DFT results

Task: estimate the scalar-relativistic ωB97M-V result for a neutral V atom interacting with a neutral Fe atom in vacuum (state: lowest found, energy reference: free atoms) (remark: not checked against measurements).
Answer: two-body interaction energy at 1.1 Å separation 27.52 eV, two-body interaction energy at 1.2 Å separation 14.18 eV, two-body interaction energy at 1.3 Å separation 6.783 eV, two-body interaction energy at 1.4 Å separation 3.072 eV, two-body interaction energy at 1.5 Å separation 1.394 eV and two-body interaction energy at 1.6 Å separation 0.488 eV

Q: What does harmonic transition-state theory on r2SCAN+rVV10//rev-vdW-DF2 give for CH$_{3}$I(a) → CH$_{3}$(a) + I(a) on the Si-terminated (10$\bar{1}$2) face of TaSi$_{2}$ (remark: the same calculation in rev-vdW-DF2 missed its lab check on barriers; the surface itself rearranges)?
A: The log10 of the backward rate constant in site⁻¹ s⁻¹ at 300 °C and unit coverages is -8.6.